DFT results

Ca2PN3 (Cmce) by GW (G0W0@r2SCAN) -> calculated band gap Eg 4.59 eV
Sr2Pd3InGa4 (P-4m2, tetragonal) by DFT (r2SCAN) -> average Bader charge of Sr 1.40 e, average Bader charge of Pd -0.96 e, average Bader charge of In -0.03 e, average Bader charge of Ga 0.03 e
ScZr5 (Amm2, orthorhombic) by DFT (r2SCAN) -> real part of the dielectric function at 633 nm -2.5, dielectric loss factor ε″ at 633 nm wavelength 29
LiYMo2O8 (P-1, triclinic) by DFT (r2SCAN) -> ∂Eg/∂p -46.5 meV/GPa, calculated derivative of the band gap with respect to ln V 2.26 eV, calculated V(∂Eg^dir/∂V) 2.02 eV, bulk modulus B 48.6 GPa